PdPtGe (P4/nmm), (100) surface, 7.7 Å film by PET-OMAD-S (machine-learned potential) => surface energy σ 1.41 J/m²